Simulation summary

Formula & Symmetry & Theory & Pressure shift rate of the highest-frequency vibrational mode [cm-1/GPa] & Grüneisen parameter of the highest-frequency mode & Lowest mode Grüneisen constant from 50 cm-1 upwards & Elastic bulk modulus [GPa] \\
\hline
P1 Sb1 Zr2 & No. 194 & r²SCAN & 4.7 & 1.52 & 1.2 & 120 \\